Calculations on V_O+F near the interface of Al2O3 and Ga-terminated GaAs(001) (0.1 Å into the amorphous Al2O3 from interface 1, the upper cation-terminated (001) face of GaAs against Al2O3) with HISS (remark: one site in one model; the same calculation in HSE06 missed its lab check) yield a thermodynamic charge transition level ε(+1/-1) referenced to the GaAs valence band maximum of 1.42 eV.